wurtzite GaN, biaxial ε∥ = +1.2%, (11-20) plane by PBEsol → strain energy 3.244 meV/atom
CoNi3Al4 in Im-3m, +1% biaxial strain in the (001) plane by MEAM (force field) → strain energy -0.845 meV/atom, average in-plane stress (σxx + σyy)/2 (tensile > 0) -1.213 GPa
chalcopyrite As2GeZn, +0.5% uniaxial deformation along [001] by PBE → strain energy 0.109 meV/atom, uniaxial stress σ (positive in tension) 0.324 GPa
C2SiSn in P63mc, -1% uniaxial deformation along [0001] by SCAN (remark: doubtful: it includes the strain energy of another functional's geometry) → strain energy -0.617 meV/atom
ZrTi3Si4 in Pm, -2% uniaxial strain along [010] by MACE-MPA-0 (machine-learned potential) → strain energy 3.924 meV/atom, uniaxial stress σ (positive in tension) -3.966 GPa
tin lead silicide Sn2PbSi in Pmm2, biaxial ε∥ = -0.75%, (001) plane by LDA → strain energy 0.872 meV/atom, average in-plane stress (σxx + σyy)/2 (tensile > 0) -0.632 GPa
cobalt zinc oxide CoZnO2 in P3m1, biaxial ε∥ = -0.75%, (0001) plane by rigid-ion Morse (force field) (remark: not the ground state) → strain energy 0.727 meV/atom, average in-plane stress (σxx + σyy)/2 (tensile > 0) -1.331 GPa
AgPd2AuIn2 intermetallic in P3m1, biaxial ε∥ = +0.8%, (11-20) plane by PET-OMAD-S (machine-learned potential) → strain energy 1.194 meV/atom, average in-plane stress (σxx + σyy)/2 (tensile > 0) 1.371 GPa
vacancy-ordered double perovskite Cs2I6Pd, -2% uniaxial deformation along [110] by PBEsol → strain energy 0.396 meV/atom, uniaxial stress σ (positive in tension) -0.298 GPa
Sn3PbS2Se2, sheet, +1.5% biaxial strain in its plane by PBEsol → strain energy 3.066 meV/atom, mean normal membrane stress (tension positive) 0.826 N/m
InGaAsSb in P3m1, +1.5% shear strain between [0001] and [1-100] by LDA → strain energy 0.467 meV/atom, σ_shear 0.361 GPa
hafnium titanium oxide HfTi3O8 in Cm, biaxial ε∥ = -2.4%, (001) plane by PBEsol (remark: doubtful) → strain energy 16.50 meV/atom
CuAu-ordered AlGaN2, shear strain of +4.5% between the [110] and [001] directions by WC → strain energy 11.14 meV/atom, σ_shear 7.196 GPa
AsGaInN in Pm, biaxial ε∥ = +1%, (001) plane by MACE-MPA-0 (machine-learned potential) → strain energy 1.480 meV/atom, average in-plane stress (σxx + σyy)/2 (tensile > 0) 1.216 GPa
C3GeSi3Sn in P3m1, biaxial ε∥ = +2.4%, (11-20) plane by PBE (remark: doubtful) → strain energy 15.01 meV/atom
cadmium zinc telluride CdZnTe2 in P3m1, biaxial ε∥ = -0.8%, (0001) plane by PET-OMat-S (machine-learned potential) → strain energy 1.041 meV/atom, average in-plane stress (σxx + σyy)/2 (tensile > 0) -0.652 GPa
Ni in Fm-3m, +1.5% biaxial strain in the (001) plane, other dimensions held by MEAM (force field) → strain energy 5.997 meV/atom, average in-plane stress (σxx + σyy)/2 (tensile > 0) 5.657 GPa
WCo2Ni2Si7 in R3m, -1% biaxial strain in the (0001) plane by GFN1-xTB (tight binding) (remark: doubtful: it relaxed to a cell whose proportions differ from the given one's by over 8%) → strain energy 1.649 meV/atom, average in-plane stress (σxx + σyy)/2 (tensile > 0) -1.809 GPa
HfSe2Te2Zr, isolated sheet, +3% uniaxial strain along the shortest lattice vector by PBE → strain energy 5.755 meV/atom, uniaxial stress as force per unit width (positive for tension) 1.419 N/m
GeSe6Sn2 in P-31m, +2.4% biaxial strain in (0001), no Poisson relaxation by r²SCAN+D3(BJ) → strain energy 12.69 meV/atom, average in-plane stress (σxx + σyy)/2 (tensile > 0) 3.248 GPa
marcasite-type RuP2 in Pnnm, +3% biaxial strain in the (100) plane, other dimensions held by CHGNet 0.3.0 (machine-learned potential) → strain energy 17.27 meV/atom, average in-plane stress (σxx + σyy)/2 (tensile > 0) 6.221 GPa
aluminum indium oxide AlIn3O6 in R3, biaxial ε∥ = -2%, (10-10) plane by PET-OMAD-S (machine-learned potential) → strain energy 8.015 meV/atom, average in-plane stress (σxx + σyy)/2 (tensile > 0) -5.582 GPa
RuFeNiAl intermetallic in F-43m, +0.8% uniaxial deformation along [111] by MACE-MPA-0 (machine-learned potential) → strain energy 0.724 meV/atom, uniaxial stress σ (positive in tension) 2.241 GPa
Ge2NbSi6Ti2Zr in C222, biaxial ε∥ = -0.8%, (010) plane by PW91 (remark: doubtful: it includes the strain energy of another functional's geometry) → strain energy 8.126 meV/atom